compound	symmetry	case	functional	remark	result
In-Zn-O in the amorphous phase (In:Zn at. ratio 1:3)	-	O atom (bonded to 1 In and 3 Zn at 1.96 to 2.16 Å), defect-free, quenched sample 6	r2SCAN with semicore states	such values missed their lab check; a learned potential made the glass	¹⁷O quadrupolar coupling constant C_Q 2.86 MHz
diffusion of the pair of substitutional S and a vacancy on Al sites along the coincidence interface of Al3Sc(111) with N-terminated WC-type TaN(0001)	-	matched at 1:4 surface cells, rotated by 0°, TaN strained by -1.6% and -1.6%	DFT-r2SCAN	this method missed its lab check; an idealized interface	energy of the defect at the boundary minus that of the same defect in bulk Al3Sc -1.12 eV
RhSi	Pnma	carbon trapped by the rhodium vacancy, C next to 4 Si and 1 Rh, host Si displaced off the lattice sites	DFT-r2SCAN	rough, from a coarse k-mesh	V_rel -1.1 Å^3
6-atom Zn cluster on β-Si3N4(10-10) with 4.5 NH2 and 4.5 NH per nm²	-	lowest form found, unreacted with the surface	DFT-PBEsol	the same calculation in r2SCAN+rVV10 missed its lab check; a lower structure may have been missed	Eb/n relative to isolated adatoms (positive = attractive) 0.49 eV; detachment energy of one atom to an isolated adatom 0.55 eV; formation energy per atom with respect to bulk metal 0.98 eV; cluster binding energy per atom with respect to atoms in vacuum (> 0 if bound) 0.60 eV; E_4 + E_2 − EN (adsorbed clusters, N the total number of atoms) 0.81 eV; E_3 + E_3 − EN (adsorbed clusters, N the total number of atoms) 1.24 eV
In-Ga-O in the amorphous phase (In:Ga at. ratio 1:5)	-	O atom (bonded to 1 In and 2 Ga at 1.83 to 2.20 Å), defect-free, quenched sample 7	r2SCAN with semicore states	such values missed their lab check; a learned potential made the glass	¹⁷O quadrupolar coupling constant C_Q 4.68 MHz
a-InGaZnO4 at a low density of 5.53 g/cm³	-	O atom (bonded to 2 In and 1 Zn; 3.10 Å from the defect) at an O vacancy holding two H (charge 0; as two H on metals; the missing O was bonded to 3 In and 1 Ga; nearest metals Ga at 1.9 Å, In at 2.3 Å, In at 2.4 Å, In at 2.8 Å and Zn at 3.3 Å)	LAK on r2SCAN geometries	such values missed their lab check; a learned potential made the glass; includes a lasting rearrangement of the glass	¹⁷O quadrupolar coupling constant C_Q 3.70 MHz
HF2⁻ attack on a Si(OH)3-OSiH3 cluster representing SiO2 with Si–O bond rupture in aqueous medium	-	6 further explicit waters, etchant at 1 mol/L, associative path	ωB97M-V/SMD//B3LYP-D4	this method missed its lab check	gas-phase ΔEel part of the activation Gibbs energy at 25 °C -37.2 kJ/mol; continuum solvation component of the Gibbs free energy barrier at 25 °C 25.7 kJ/mol; ΔZPE term of the free-energy barrier ΔG‡ at 25 °C 10.9 kJ/mol; thermal enthalpy contribution to ΔG‡ at 25 °C -2.8 kJ/mol; contribution of the entropy of activation to ΔG‡ at 25 °C (−TΔS‡) 59.5 kJ/mol
p(2×2)-O on Ir(111) at a quarter monolayer in fcc hollows	-	band of the bend of CH bonded to two C, Ir and Pt (mixed with the C-C stretch of CH bonded to two C and Pt; C-C stretch of CH2 bonded to C and Ir; the highest in wavenumber of 4 such; one mode per cell) at the reacting site after the step Pt(MeCp)Me3 → C9H15Pt* + H* (Pt(MeCp)Me3 dissociates at a C-H bond of the ring's methyl), 1.0 nm² cell	DFT-PBEsol	not checked against measurements; the product may have lower forms	integrated IR absorption intensity per cell, polarised along the surface normal 1.6 km/mol
gaseous CoCp(CO)(SMe2)	-	name: carbonyl(cyclopentadienyl)(dimethyl sulfide)cobalt	binary-encounter-Bethe (BEB) theory on Hartree-Fock orbitals with an ωB97M-V threshold	not checked against measurements; its ionization threshold is unsure; a ground state's spin is unsure	total ionization cross section at an incident electron energy of 8 eV 0.462 Å²; total ionization cross section at an incident electron energy of 10 eV 1.13 Å²; total ionization cross section at an incident electron energy of 12 eV 2.09 Å²; total ionization cross section at an incident electron energy of 15 eV 3.87 Å²; total ionization cross section at an incident electron energy of 20 eV 8.32 Å²; total ionization cross section at an incident electron energy of 30 eV 15.9 Å²
amorphous oxide with a metal composition of In:Ga:Zn = 5:1:6	-	O atom (bonded to 2 In and 1 Zn; 3.35 Å from the defect) at an O vacancy holding one H (charge -1; as H on metal; the missing O was bonded to 1 In, 1 Ga and 2 Zn; nearest metals Ga at 1.5 Å, Zn at 1.9 Å, In at 2.0 Å, Zn at 2.7 Å and Zn at 2.8 Å)	LAK on r2SCAN geometries	such values missed their lab check; a learned potential made the glass; it may ionize in a larger cell; metals trap two of the electrons, and in HSE06 such forms are almost never as stable as charge +1	¹⁷O quadrupolar coupling constant C_Q 4.05 MHz
alpha-Al2O3	-	Tc at the Al position, charge +1, spin 3/2, about C3 symmetry, nucleus: Tc with 6 O at 1.96 to 2.00 Å, part of the defect and with the most spin	DFT-HSE06	transition-metal guests' couplings missed their lab check; the orbital term is left out, and may be large	⁹⁹Tc principal hyperfine coupling constant of smallest magnitude -339 MHz; intermediate-magnitude principal value of the ⁹⁹Tc hyperfine tensor -345 MHz; ⁹⁹Tc principal hyperfine coupling constant of largest magnitude -345 MHz; core-polarization contribution to the ⁹⁹Tc isotropic hyperfine coupling -78.8 MHz
oxygen interstitial defect in amorphous In-Ga-Zn oxide of metal composition In:Ga:Zn = 2:1:3	-	at a site where it rests at charge 0 as a peroxide ion, with O bonded to Zn at 1.95 Å, Zn at 2.13 Å, In at 2.24 Å, and O bonded to Zn at 2.02 Å, Ga at 2.16 Å, Zn at 2.47 Å	DFT-r2SCAN	a learned potential made the glass; not checked against measurements, and a related check on crystals missed; the RPA puts such levels lower in energy; one site in one model	Ec − ε(0/-2) 0.66 eV
reaction SiH3N(CH3)2* → SiH2N(CH3)2* + H* on Si-terminated tetragonal WSi2(112) precovered with 4.0 N(CH3)2 per nm²	-	1.24 nm² cell	harmonic transition-state theory on optB88-vdW//rev-vdW-DF2	the same calculation in rev-vdW-DF2 missed its lab check on clean surfaces' barriers; may be too fast, as any rise to the separated fragments isn't counted	log10 kf(200 °C) in s⁻¹ -2.8; log10 kf(300 °C) in s⁻¹ -0.3; log10 kf(400 °C) in s⁻¹ 1.4; log10 γ (reaction probability per gas-phase collision with the surface, no blocking by the layer, 300 °C) -12.5
carbon substituted for silicon near the interface of Al2O3 with the (0001) face of 4H-SiC	-	0.6 Å into the 4H-SiC from interface 2, the C face, (000-1), of 4H-SiC against Al2O3, at a site bonded to 4 C	HISS	one site in one model; includes a wider rearrangement of the stack; not converged with the cell's size; the same calculation in HSE06 missed its lab check	spacing of the (q/q−1) and (q+1/q) charge transition levels, U_eff = ε(q/q−1) − ε(q+1/q), at q = -1 1.12 eV
amorphous Ga2O3	-	Ga atom (neighbours O at 1.84, 1.88 and 1.98 Å; H at 1.61 and 1.78 Å; nearest metal Ga at 3.06 Å; 1.58 Å from the defect) at an O vacancy holding two H (charge 0; as two H on metals; the missing O was bonded to 3 Ga; nearest metals Ga at 1.6 Å, Ga at 2.0 Å, Ga at 2.1 Å, Ga at 3.0 Å and Ga at 3.6 Å)	LAK ΔSCF on r2SCAN geometries	not checked against measurements; a learned potential made the glass	core-electron binding energy shift ΔCEBE of Ga 2p from the Ga mean in the defect-free film -0.16 eV
the product complex of the gas-phase ligand exchange TaHCl4 + AlH3 → TaH2Cl3 + AlH2Cl	-	singlet	r2SCAN-D4//ωB97X-D3(BJ)	not checked against measurements	ΔH(298 K) relative to separated reactants -157.0 kJ/mol
SiH2I2* → SiH2I* + I* on the Si-terminated NbSi2(10-12) surface with 7.8 CH3/nm² preadsorbed	-	1.53 nm² cell	optB88-vdW//rev-vdW-DF2	the same calculation in rev-vdW-DF2 missed its lab check on clean surfaces' barriers; the surface itself rearranges; an adsorbed state may be short-lived; the saddle has no imaginary mode on a rigid slab; the layer rearranges into a higher form than its reference, and a lower one may exist; may include a further rebuilding of the surface; an earlier saddle may be higher	reverse reaction barrier with respect to separately adsorbed products 1.53 eV
Co	P63/mmc	under a constant hydrostatic pressure of 4 GPa, in shear on (0001) along [1-100], other stresses relaxed, stress and strain counted from the hydrostatic state	DFT-PBEsol	-	strain normal to the shear plane at 1.4% shear strain 0.0 %; strain normal to the shear plane at 3.5% shear strain 0.1 %; strain normal to the shear plane at 7% shear strain 0.3 %; strain normal to the shear plane at 8.8% shear strain 0.5 %; strain normal to the shear plane at 9.5% shear strain 0.5 %; strain normal to the shear plane at 10.5% shear strain 0.6 %
amorphous oxide with a metal composition of In:Ga:Zn = 1:1:4	-	Zn atom (bonded to 4 O; 3.91 Å from the defect) at an O vacancy with one H 2.9 Å away (charge -1; as H on metal; the missing O was bonded to 4 Zn; the metals nearest to the vacant site are Zn at 1.1 Å, Zn at 1.6 Å, Zn at 2.2 Å, Zn at 3.2 Å and Zn at 3.3 Å)	DFT-r2SCAN	not checked against measurements; a learned potential made the glass; metals trap two of the electrons, and in HSE06 such forms are almost never as stable as charge +1; includes a lasting rearrangement of the glass; without the cell's charged background, about 0.2 eV higher per unit of positive charge; with the core hole its sign may differ	initial-state Zn 1s core-level shift (CLS) from the mean Zn binding energy in the defect-free film -0.21 eV; Zn 1s BE shift (initial state only, same atom, defective minus pristine) -0.17 eV
non-crystalline GeSe2	-	reaction Ge-Se + HBr → Ge-Br + H-Se of one molecule with one Ge-Se bond, lowest found in a search over such bonds	PBE0-D3(BJ) on r2SCAN+rVV10 geometries	the same calculation in r2SCAN+rVV10 missed its lab check on reaction energies; a learned potential made the glass	reaction energy relative to the gas-phase molecule and the pristine glass (negative = exothermic) -0.29 eV
Ni(PF3) adsorbed on Ni-terminated δ-Ni2Si(100) (axes b < a < c) precovered with 1.9 PF3 per nm²	-	1.05 nm² cell	RPBE//rev-vdW-DF2	the same calculation in rev-vdW-DF2 missed its lab check on clean surfaces	formation energy relative to Ni(s), HF(g), PH3(g) and H2(g) -2.13 eV; shift in adsorption energy vs. the clean surface (positive if weaker) 0.13 eV
ferroelectric orthorhombic HfO2	-	native O interstitial paired with Ti at the Hf position, charge -1, spin 1/2, about C1 symmetry, nucleus: O with 1 Ti at 1.92 Å, 1 O at 2.02 Å and 2 Hf at 2.08 to 2.39 Å, part of the defect, 2.02 Å from the atom with the most spin	DFT-HSE06	this charge is never the stable one; the electron may be partly the host's own	smallest-magnitude principal value of the ¹⁷O hyperfine tensor -18.4 MHz; ¹⁷O principal hyperfine coupling constant (middle by magnitude) -19.5 MHz; ¹⁷O principal hyperfine coupling constant (largest in magnitude) -206 MHz; core-polarization contribution to the ¹⁷O isotropic hyperfine coupling constant 54.4 MHz
C-type Y2O3	-	Zr at the Y position paired with Ca at the Y position, charge 0, on the Y site with 6 O at 2.28 Å and the Y site with 6 O at 2.25 to 2.33 Å, atom: Ca with 6 O at 2.35 to 2.46 Å, part of the defect	PBEsol ΔSCF on r2SCAN geometries	such values missed their lab check, which had only other elements	Ca 2p core-level shift with respect to Ca_Y in the -1 charge state 0.36 eV
Ge dangling bond (backed by two Ge and one Si) with N in place of the Ge near the interface of SiO2 on relaxed Si0.25Ge0.75(001)	-	0.5 Å into the Si0.25Ge0.75 from interface 2	HISS	one site in one model; one charge is only metastable; the same calculation in HSE06 missed its lab check	thermodynamic charge transition level ε(0/-1) referenced to the Si0.25Ge0.75 valence band maximum 1.27 eV; thermodynamic charge transition level ε(-1/-2) referenced to the Si0.25Ge0.75 valence band maximum 1.24 eV